compound, symmetry, theory, result, expt.
CaMgO7Si2Sr, P21, r2SCAN meta-GGA, "n_b 1.647; refractive index for light polarized along the c axis 1.650; index of refraction (polarization at polar angle 89° from z, azimuth 0° from x) 1.660", -
Bi2F2O9Rb2Se3, Cm, r2SCAN meta-GGA, "index of refraction (polarization at polar angle 63° from z, azimuth 180° from x) 1.813; index of refraction (polarization at polar angle 27° from z, azimuth 0° from x) 1.906; n_b 1.938", -
BiCaLaO6Sr, Pc, r2SCAN meta-GGA, "index of refraction (polarization at polar angle 16° from z, azimuth 0° from x) 2.020; n_b 2.045; index of refraction (polarization at polar angle 74° from z, azimuth 180° from x) 2.055", -
Ba3SrCa2Mo2O12, P-4m2, r2SCAN meta-GGA, ordinary index of refraction n_o (E ⊥ c) 2.099; refractive index for light polarized along the c axis 2.099, -
OZn, R3m, r2SCAN meta-GGA, ordinary index of refraction n_o (E ⊥ c) 2.099; refractive index for light polarized along the c axis 2.109, "OZn (wurtzite, P63mc): refractive index 2.02 (single crystal, at 589 nm, in the basal plane, 298 K); OZn (zincite, P63mc): refractive index 2.02 (at 589 nm, along c)"
AsGeInS, P3m1, r2SCAN meta-GGA, ordinary index of refraction n_o (E ⊥ c) 3.133; refractive index for light polarized along the c axis 2.790, -
CuS7SiSm3, P63, r2SCAN meta-GGA, ordinary index of refraction n_o (E ⊥ c) 2.641; refractive index for light polarized along the c axis 2.572, -
As2Ba3P, P-62m, r2SCAN meta-GGA, ordinary index of refraction n_o (E ⊥ c) 2.549; refractive index for light polarized along the c axis 2.990, -
InPSZn, R3m, r2SCAN meta-GGA, ordinary index of refraction n_o (E ⊥ c) 2.721; refractive index for light polarized along the c axis 2.665, -
Cd2MgSSe2, Cmc21, r2SCAN meta-GGA, n (E ∥ a) 2.286; n_b 2.286; refractive index for light polarized along the c axis 2.303, -
C5H11KO8S, P21, r²SCAN and r²SCAN+rVV10, "n_b 1.571; index of refraction (polarization at polar angle 66° from z, azimuth 0° from x) 1.591; index of refraction (polarization at polar angle 24° from z, azimuth 180° from x) 1.599", -
γ-O2Se, -, r2SCAN meta-GGA, n (E ∥ a) 2.165; n_b 1.975; refractive index for light polarized along the c axis 1.830, "O2Se (P42/mbc): refractive index 1.76 (at 589 nm, in the basal plane), refractive index 1.76 (at 589 nm)"